DFT results

| crystal | symmetry | theory | result |
|---|---|---|---|
| Rb2Li2Cd2SeS3 | C2 | r²SCAN | electron effective mass m* 0.26 mₑ |
| L21 LuAu₂In | - | DFT-LDA | mean density of states in a window of roughly ±0.2 eV centred on EF 0.395 states/eV per atom; average band velocity magnitude at EF 8.870 10⁵ m/s |